crystal  symmetry  method  n-type dopability limit below the conduction-band minimum (CBM) [eV]
lithium metaantimonate (LiSbO3)  R-3  the study of doping limits (r2SCAN, against HSE06's band edges)  -0.02